Within HSE06 (partly with r2SCAN force constants) + T-matrix and Boltzmann transport, Y on Sn's site in rutile SnO2 in P42/mnm (charge -1, no free-carrier scattering, 1e20 defects/cm³, averaged over directions) (remark: the same calculation in r2SCAN missed its lab check on dopants that give free carriers; the defect's scattering is probably a little low) is found to have a κ$_{lat}$(200 K) of 65.1 W/m·K, a κ$_{lat}$(400 K) of 30.0 W/m·K and a κ$_{lat}$(600 K) of 19.5 W/m·K.

Ge on the In site (GeIn) in wurtzite InN (charge +1, no free-carrier scattering, 1e20 defects/cm³, averaged over directions) was studied in PBEsol (partly with r2SCAN force constants) + T-matrix and Boltzmann transport (remark: the same calculation in r2SCAN missed its lab check on dopants that give free carriers; the defect's scattering is probably a little low; the host's gap nearly or wholly closes in this functional), where its κ$_{lat}$(200 K) equals 102 W/m·K, its κ$_{lat}$(400 K) equals 50.5 W/m·K and its κ$_{lat}$(600 K) equals 33.7 W/m·K.

Within HSE06 (partly with r2SCAN force constants) + T-matrix and Boltzmann transport, an interstitial O atom (O$_{i}$) in zinc blende GaP in F-43m (charge -2, no free-carrier scattering, 1e20 defects/cm³) (remark: the same calculation in r2SCAN missed its lab check on dopants that give free carriers; the defect's scattering is probably a little low) is found to have a κ$_{lat}$(200 K) of 59.4 W/m·K, a κ$_{lat}$(400 K) of 33.0 W/m·K and a κ$_{lat}$(600 K) of 23.8 W/m·K.

P on the N site (PN) in wurtzite AlN (neutral, 1e20 defects/cm³, averaged over directions) was studied in PBEsol (partly with r2SCAN force constants) + T-matrix and Boltzmann transport (remark: the same calculation in r2SCAN missed its lab check), where its κ$_{lat}$(200 K) equals 253 W/m·K, its κ$_{lat}$(400 K) equals 123 W/m·K and its κ$_{lat}$(600 K) equals 84.4 W/m·K.

As on the In site (AsIn) in rhombohedral ZnInGaO$_{4}$ in R3m (ordered model, charge +2, no free-carrier scattering, 1e20 defects/cm³, averaged over directions) was studied in PBEsol (partly with r2SCAN force constants) + T-matrix and Boltzmann transport (remark: the same calculation in r2SCAN missed its lab check on dopants that give free carriers; the defect's scattering is probably a little low; the real, disordered material conducts heat much less well), where its κ$_{lat}$(200 K) equals 32.8 W/m·K, its κ$_{lat}$(400 K) equals 14.5 W/m·K and its κ$_{lat}$(600 K) equals 9.30 W/m·K.

Within HSE06 (partly with r2SCAN force constants) + T-matrix and Boltzmann transport, H on C's site in C in Fd-3m (neutral, 1 unpaired electron, H relaxed off the site, 1e20 defects/cm³) (remark: the same calculation in r2SCAN missed its lab check; leaves out scattering by the defect's spin or reorientation; from a small supercell, whose images affect the defect strongly) is found to have a κ$_{lat}$(200 K) of 1480 W/m·K, a κ$_{lat}$(400 K) of 593 W/m·K and a κ$_{lat}$(600 K) of 479 W/m·K.

Zr on the C site (ZrC) in 4H-SiC in P6$_{3}$mc (4H polytype, quasi-cubic (k) C site, charge +2, Zr relaxed off the site, no free-carrier scattering, 1e20 defects/cm³, averaged over directions) was studied in HSE06 (partly with r2SCAN force constants) + T-matrix and Boltzmann transport (remark: the same calculation in r2SCAN missed its lab check on dopants that give free carriers; the defect's scattering is probably a little low; from a small supercell, whose images affect the defect strongly), where its κ$_{lat}$(200 K) equals 177 W/m·K, its κ$_{lat}$(400 K) equals 92.9 W/m·K and its κ$_{lat}$(600 K) equals 69.7 W/m·K.

Interstitial As in MgO in Fm-3m (charge +3, no free-carrier scattering, 1e20 defects/cm³) was studied in HSE06 (partly with r2SCAN force constants) + T-matrix and Boltzmann transport (remark: the same calculation in r2SCAN missed its lab check on dopants that give free carriers; the defect's scattering is probably a little low), where its κ$_{lat}$(200 K) equals 38.8 W/m·K, its κ$_{lat}$(400 K) equals 24.0 W/m·K and its κ$_{lat}$(600 K) equals 17.3 W/m·K.

Substitutional Se (SeSi) in diamond cubic Si in Fd-3m (charge +1, 1 unpaired electron, no free-carrier scattering, 1e20 defects/cm³) was studied in PBEsol (partly with r2SCAN force constants) + T-matrix and Boltzmann transport (remark: the same calculation in r2SCAN missed its lab check on dopants that give free carriers; leaves out scattering by the defect's spin or reorientation; from a small supercell, whose images affect the defect strongly), where its κ$_{lat}$(200 K) equals 95.6 W/m·K, its κ$_{lat}$(400 K) equals 50.8 W/m·K and its κ$_{lat}$(600 K) equals 35.3 W/m·K.

Within HSE06 (partly with r2SCAN force constants) + T-matrix and Boltzmann transport, a vacancy on the In sublattice of zinc blende InP in F-43m (charge -3, no free-carrier scattering, 1e20 defects/cm³) (remark: the same calculation in r2SCAN missed its lab check on dopants that give free carriers; the defect's scattering is probably a little low; the change in the bonds probably reaches beyond the atoms calculated; from a small supercell, whose images affect the defect strongly; a lower structure may have been missed; this charge state may not be the stable one) is found to have a κ$_{lat}$(200 K) of 21.9 W/m·K, a κ$_{lat}$(400 K) of 13.7 W/m·K and a κ$_{lat}$(600 K) of 10.3 W/m·K.

Sc on the Zn site (ScZn) in wurtzite ZnO (charge +1, no free-carrier scattering, 1e20 defects/cm³, averaged over directions) was studied in r2SCAN + T-matrix and Boltzmann transport (remark: this method missed its lab check on dopants that give free carriers; the defect's scattering is probably a little low), where its κ$_{lat}$(200 K) equals 65.2 W/m·K, its κ$_{lat}$(400 K) equals 29.5 W/m·K and its κ$_{lat}$(600 K) equals 18.3 W/m·K.

Ca on Si's site in zinc-blende GeSi in F-43m (ordered model, neutral, Ca relaxed off the site, 1e20 defects/cm³) was studied in r2SCAN + T-matrix and Boltzmann transport (remark: this method missed its lab check; rough, as its electronic state depends on the k-points; the real, disordered material conducts heat much less well; rough, as an atom is too loosely held to be harmonic; sensitive to a small gap between the defect's levels), where its κ$_{lat}$(200 K) equals 38.0 W/m·K, its κ$_{lat}$(400 K) equals 23.6 W/m·K and its κ$_{lat}$(600 K) equals 18.6 W/m·K.

Within HSE06 (partly with r2SCAN force constants) + T-matrix and Boltzmann transport, Sb on the Al site (SbAl) in α-Al$_{2}$O$_{3}$ in R-3c (neutral, 1e20 defects/cm³, averaged over directions) (remark: the same calculation in r2SCAN missed its lab check; may not be converged in the phonon mesh) is found to have a κ$_{lat}$(200 K) of 39.7 W/m·K, a κ$_{lat}$(400 K) of 19.4 W/m·K and a κ$_{lat}$(600 K) of 13.5 W/m·K.

P on the Ga site (PGa) in hexagonal GaN (charge +2, no free-carrier scattering, 1e20 defects/cm³, averaged over directions) was studied in HSE06 (partly with r2SCAN force constants) + T-matrix and Boltzmann transport (remark: the same calculation in r2SCAN missed its lab check on dopants that give free carriers; the defect's scattering is probably a little low), where its κ$_{lat}$(200 K) equals 243 W/m·K, its κ$_{lat}$(400 K) equals 109 W/m·K and its κ$_{lat}$(600 K) equals 73.0 W/m·K.

Within r2SCAN + T-matrix and Boltzmann transport, Na on the Ga site (NaGa) in monoclinic Ga$_{2}$O$_{3}$ (octahedral Ga site, charge -2, no free-carrier scattering, 1e20 defects/cm³, averaged over directions) (remark: this method missed its lab check on dopants that give free carriers; the defect's scattering is probably a little low) is found to have a κ$_{lat}$(200 K) of 25.9 W/m·K, a κ$_{lat}$(400 K) of 12.2 W/m·K and a κ$_{lat}$(600 K) of 8.10 W/m·K.

Sb on the Ga site (SbGa) in zinc blende GaAs in F-43m (charge +1, 1 unpaired electron, no free-carrier scattering, 1e20 defects/cm³) was studied in HSE06 (partly with r2SCAN force constants) + T-matrix and Boltzmann transport (remark: the same calculation in r2SCAN missed its lab check on dopants that give free carriers; the defect's scattering is probably a little low; leaves out scattering by the defect's spin or reorientation; from a small supercell, whose images affect the defect strongly), where its κ$_{lat}$(200 K) equals 28.1 W/m·K, its κ$_{lat}$(400 K) equals 16.9 W/m·K and its κ$_{lat}$(600 K) equals 12.1 W/m·K.

Within HSE06 (partly with r2SCAN force constants) + T-matrix and Boltzmann transport, Sb on the B site (SbB) in c-BN (charge +2, no free-carrier scattering, 1e20 defects/cm³) (remark: the same calculation in r2SCAN missed its lab check on dopants that give free carriers; the defect's scattering is probably a little low; from a small supercell, whose images affect the defect strongly) is found to have a κ$_{lat}$(200 K) of 391 W/m·K, a κ$_{lat}$(400 K) of 301 W/m·K and a κ$_{lat}$(600 K) of 267 W/m·K.

Mn on the Si site (MnSi) in beta-Si$_{3}$N$_{4}$ (charge -2, 5 unpaired electrons, no free-carrier scattering, 1e20 defects/cm³, averaged over directions) was studied in PBEsol (partly with r2SCAN force constants) + T-matrix and Boltzmann transport (remark: the same calculation in r2SCAN missed its lab check on dopants that give free carriers; the defect's scattering is probably a little low; leaves out scattering by the defect's spin or reorientation; may not be converged in the phonon mesh; this method makes the pure crystal's conductivity far too high), where its κ$_{lat}$(200 K) equals 84.5 W/m·K, its κ$_{lat}$(400 K) equals 49.5 W/m·K and its κ$_{lat}$(600 K) equals 36.4 W/m·K.

Within r2SCAN + T-matrix and Boltzmann transport, interstitial Fe in monoclinic HfO2 in P21/c (charge +3, 3 unpaired electrons, no free-carrier scattering, 1e20 defects/cm³, averaged over directions) (remark: this method missed its lab check on dopants that give free carriers; the defect's scattering is probably a little low; leaves out scattering by the defect's spin or reorientation; the host's anharmonic force constants fit less well than usual) is found to have a κ$_{lat}$(200 K) of 14.7 W/m·K, a κ$_{lat}$(400 K) of 7.95 W/m·K and a κ$_{lat}$(600 K) of 5.64 W/m·K.

Within HSE06 (partly with r2SCAN force constants) + T-matrix and Boltzmann transport, Ge on the As site (GeAs) in B3 AlAs (charge -1, no free-carrier scattering, 1e20 defects/cm³) (remark: the same calculation in r2SCAN missed its lab check on dopants that give free carriers; the defect's scattering is probably a little low; the change in the bonds probably reaches beyond the atoms calculated) is found to have a κ$_{lat}$(200 K) of 130 W/m·K, a κ$_{lat}$(400 K) of 59.8 W/m·K and a κ$_{lat}$(600 K) of 37.2 W/m·K.

Interstitial O in AlSb in F-43m (charge -2, no free-carrier scattering, 1e20 defects/cm³) was studied in PBEsol (partly with r2SCAN force constants) + T-matrix and Boltzmann transport (remark: the same calculation in r2SCAN missed its lab check on dopants that give free carriers; the defect's scattering is probably a little low), where its κ$_{lat}$(200 K) equals 22.4 W/m·K, its κ$_{lat}$(400 K) equals 13.3 W/m·K and its κ$_{lat}$(600 K) equals 9.63 W/m·K.

An interstitial Li atom (Li$_{i}$) in zinc blende InAs (charge +1, no free-carrier scattering, 1e20 defects/cm³) was studied in HSE06 (partly with r2SCAN force constants) + T-matrix and Boltzmann transport (remark: the same calculation in r2SCAN missed its lab check on dopants that give free carriers; the defect's scattering is probably a little low), where its κ$_{lat}$(200 K) equals 34.7 W/m·K, its κ$_{lat}$(400 K) equals 16.6 W/m·K and its κ$_{lat}$(600 K) equals 10.5 W/m·K.

Be on the Zn site (BeZn) in zinc blende ZnSe in F-43m (neutral, 1e20 defects/cm³) was studied in PBEsol (partly with r2SCAN force constants) + T-matrix and Boltzmann transport (remark: the same calculation in r2SCAN missed its lab check; a lower structure may have been missed; this charge state may not be the stable one), where its κ$_{lat}$(200 K) equals 24.3 W/m·K, its κ$_{lat}$(400 K) equals 11.6 W/m·K and its κ$_{lat}$(600 K) equals 7.24 W/m·K.

Hf on B's site in zinc-blende BP in F-43m (charge +1, Hf relaxed off the site, no free-carrier scattering, 1e20 defects/cm³) was studied in r2SCAN + T-matrix and Boltzmann transport (remark: this method missed its lab check on dopants that give free carriers), where its κ$_{lat}$(200 K) equals 131 W/m·K, its κ$_{lat}$(400 K) equals 81.0 W/m·K and its κ$_{lat}$(600 K) equals 63.9 W/m·K.

Te on Sb's site in zinc-blende GaSb in F-43m (charge +1, no free-carrier scattering, 1e20 defects/cm³) was studied in r2SCAN + T-matrix and Boltzmann transport (remark: this method missed its lab check on dopants that give free carriers; the defect's scattering is probably a little low), where its κ$_{lat}$(200 K) equals 49.6 W/m·K, its κ$_{lat}$(400 K) equals 23.4 W/m·K and its κ$_{lat}$(600 K) equals 14.5 W/m·K.

Substitutional Se (SeGe) in α-Ge (neutral, 1e20 defects/cm³) was studied in r2SCAN + T-matrix and Boltzmann transport (remark: this method missed its lab check; rough, as its electronic state depends on the k-points; sensitive to a small gap between the defect's levels), where its κ$_{lat}$(200 K) equals 48.5 W/m·K, its κ$_{lat}$(400 K) equals 28.3 W/m·K and its κ$_{lat}$(600 K) equals 20.1 W/m·K.

Sb on the Al site (SbAl) in zinc blende AlP (charge +2, no free-carrier scattering, 1e20 defects/cm³) was studied in r2SCAN + T-matrix and Boltzmann transport (remark: this method missed its lab check on dopants that give free carriers; the defect's scattering is probably a little low), where its κ$_{lat}$(200 K) equals 57.8 W/m·K, its κ$_{lat}$(400 K) equals 34.5 W/m·K and its κ$_{lat}$(600 K) equals 25.1 W/m·K.

Cl on the O site (ClO) in wurtzite BeO in P6$_{3}$mc (charge +1, no free-carrier scattering, 1e20 defects/cm³, averaged over directions) was studied in PBEsol (partly with r2SCAN force constants) + T-matrix and Boltzmann transport (remark: the same calculation in r2SCAN missed its lab check on dopants that give free carriers; the defect's scattering is probably a little low), where its κ$_{lat}$(200 K) equals 320 W/m·K, its κ$_{lat}$(400 K) equals 156 W/m·K and its κ$_{lat}$(600 K) equals 107 W/m·K.